{"formula": "decomposition of adsorbed CHCCHCC to adsorbed CHCCHC and adsorbed atomic carbon on the Ir(100) surface", "xc": "r2SCAN+rVV10//rev-vdW-DF2", "remark": "not checked against measurements", "reaction energy at infinite separation of the adsorbed species [eV]": -0.66}
{"formula": "otherwise clean GaSb(110)", "case": "reaction H* + H* → H2(g) (recombinative desorption) at two top atoms that face each other across a trough (Ga-H and Sb-H), 1.58 nm² cell", "xc": "HSE06-D3(BJ)//r2SCAN+rVV10", "remark": "not checked against measurements", "ΔE to the non-interacting products (reaction energy) [eV]": -0.33, "reaction energy to the adsorbed products, before desorption [eV]": -0.43, "energy of desorption of the gaseous product [eV]": 0.11}